{"compound": "amorphous HfO2 film surface carrying 6.7 fluorine atoms per nm²", "system": "reaction Hf* + F* + CH3OH(g) → Hf(OCH3)* + HF(g) at a top Hf atom (originally bonded to 5 F and 1 O), in-plane supercell area: 1.19 nm2", "method": "rev-vdW-DF2//r2SCAN+rVV10", "remark": "not checked against measurements; one patch of a glass that a learned potential made; the surface is metastable, as it has a lower form", "reaction energy of the ligand's uptake [eV]": 0.01}
{"compound": "a-InGaZnO4 at a low density of 5.24 g/cm³", "system": "In atom (neighbours O at 2.15, 2.23, 2.25, 2.30 and 2.47 Å; H at 1.75 Å; nearest metal Zn at 2.96 Å; 1.75 Å from the defect) at interstitial H (charge -1; as H on metal; nearest metals In at 1.7 Å, Ga at 2.7 Å, Zn at 3.0 Å, Zn at 3.3 Å and Ga at 3.5 Å)", "method": "HSE06 ΔSCF on r2SCAN geometries", "remark": "not checked against measurements; a learned potential made the glass; usually not the lowest form at this charge; without the cell's charged background, about 0.2 eV higher per unit of positive charge", "core-level In 3d binding-energy shift (relative to its element's mean in the defect-free film) [eV]": -0.16}
{"compound": "adsorbed layer of N atoms on Si-terminated CoSi2(111)", "system": "periodic surface cell of 1.12 square nanometres", "method": "r2SCAN+rVV10//rev-vdW-DF2", "remark": "not checked against measurements; the surface itself rearranges; lies above a mixture of thinner and denser layers in rev-vdW-DF2; may be far too high, as forms that rebuild the surface were set aside", "mean formation energy per adsorbate (9.9 per nm², against N2(g)) [eV]": -0.35}
{"compound": "Si0.5Ge0.5(100)-(2×1), with one H on each dimer atom", "system": "O atom (in O2; bonded to O, and to Si of the surface; one of 2 alike) of reacted O2 (inserted into a surface Si-Si bond), coverage 0.82 per nm²", "method": "r2SCAN ΔSCF on r2SCAN+rVV10 geometries", "remark": "not checked against measurements; one random arrangement of the alloy; other products may be lower", "initial-state part of the O 1s shift (relative to O bonded to 2 H in gaseous H2O) [eV]": 1.50}
{"compound": "gaseous RuH2(PF3)3", "system": "name: dihydridotris(trifluorophosphine)ruthenium", "method": "ωB97M-V//ωB97X-D3(BJ)", "remark": "not checked against measurements", "vertical ionization energy [eV]": 9.70, "adiabatic ionization energy (the cation is rearranged) [eV]": 8.04, "vertical electron affinity [eV]": 1.59, "adiabatic electron affinity [eV]": 2.23, "anion vertical detachment energy [eV]": 3.13}
{"compound": "AlBr adsorbed on Al-terminated Al3Ti(110)", "method": "r2SCAN+rVV10//rev-vdW-DF2", "remark": "the same calculation in rev-vdW-DF2 missed its lab check", "adsorption energy (negative if bound) [eV]": -2.55, "formation energy (against Al(s), HBr(g) and H2(g)) [eV]": -1.80}
{"compound": "polar orthorhombic (Pca21) HfO2 with La on 18.8% of the cation sites and compensating vacancies on 4.69% of the O sites", "system": "stress-free, one quasi-random Hf26La6O61 cell", "method": "DFT-PBEsol", "remark": "not checked against measurements; the polar phase is strongly distorted", "lattice constant a [Å]": 5.261, "lattice constant b [Å]": 5.162, "lattice constant c [Å]": 5.163}
{"compound": "amorphous Si3N4 with 4.3 NH2 and 4.3 NH per nm²", "system": "reaction Mo(CO)6 → MoC6O6(NH2)* (in which the surface's Si-N bond parts, with what it took from the surface in brackets) at a full inhibitor layer of trichloro(propyl)silane (bound by Si(nPr)Cl3 + H* → SiC3H7Cl2* + HCl; 2.6 per nm²), 1.16 nm² cell", "method": "ωB97M-V//r2SCAN+rVV10", "remark": "not checked against measurements; its edge-sharing tetrahedra may be unusually reactive; one patch of a glass that a learned potential made; the slab has a lower form", "reaction energy (from the separated reactants to the adsorbed products) [eV]": 1.40}